Simulation summary

Crystal; Space group; System; Theory; Remark; top zone-centre optical mode [1/cm]
MgHgSn2P4; I-4; +1.6% uniaxial strain along [001]; MACE-MPA-0 (machine-learned potential); without LO-TO splitting; 346
elpasolite-type InAgCs₂F₆; -; -; DFT-PBEsol; without LO-TO splitting; 472
tetragonal ZnMgLi₂As₂; P-4m2; -; DFT-r2SCAN; without LO-TO splitting; 414
tetragonal AuNiTe; P4/nmm; -; HISS; without LO-TO splitting; 187
rhombohedral FeV₃Nb₂; R-3m; -; DFT-HSE06; without LO-TO splitting; 426
rhombohedral FeCr₃Mo₂; R-3m; +3% uniaxial strain along [11-20]; DFT-PBEsol; without LO-TO splitting; 381
hexagonal Zn₅Sr; P6/mmm; on the lattice of SrPt5; PET-OMat-S (machine-learned potential); without LO-TO splitting; 188
Rb2ZnGeS4; I-42m; -; DFT (LDA); without LO-TO splitting; 388
tetragonal RhPtB₂; I-4m2; at 4.5 GPa; PET-MAD-S 1.6 (machine-learned potential); without LO-TO splitting; 890
rhombohedral PdCaSb₂O₆; R3; on the lattice of CaPdBi2O6; DFT-PBEsol; without LO-TO splitting; 673
monoclinic ordered In₂S₀.₅Se₀.₅; C2/m; -; DFT-PBEsol; without LO-TO splitting; 183
tetragonal CuAuMg₄; I422; -; DFT (LDA); without LO-TO splitting; 298